| Formula | System | Theory | Remark | Combined formation (lowest) and long-range migration energy, E_f + E_b, in the +2 charge state [eV] |
|---|---|---|---|---|
| oxygen vacancy in amorphous InGaZnO4 | mean across samples, E_F at CBM, reservoir ½O2 | HSE | a learned potential made the glass; not checked against measurements | 3.53 |